Computed values

## Sc₄NiAu₃ [P4/mmm, #123]
DFT-r2SCAN results
modulus of elasticity in shear: 40 GPa
Young modulus: 109 GPa